DFT results

[AMSET without the carriers' screening of phonons (r²SCAN's bands fitted to HSE06's, with spin-orbit coupling)] ordered InSb₀.₅P₀.₅ (I-42d): AMSET hole drift mobility at T = 600 K = 93 cm²/Vs, peak thermoelectric power factor (PF) for holes calculated with AMSET at 600 K = 29.6 μW/(cm K²), p-type Seebeck coefficient S (10¹⁹ cm⁻³, 600 K, AMSET) = 345 μV/K, p-type zT_max at 600 K for an assumed κ_lat = 0.86, hole mobility μh at 600 K along the second-highest-mobility axis (AMSET) = 87 cm²/Vs, hole POP scattering rate at 600 K (undoped crystal) = 37.0 per ps
[G0W0@r²SCAN] Ba3Nb16O23 (Cmmm): G0W0 band narrowing at the Fermi level (r2SCAN starting point) = -4 %, occupied quasiparticle bandwidth from one-shot GW on r2SCAN = 8.71 eV, G0W0 quasiparticle weight at the Fermi level (r2SCAN starting point) = 0.665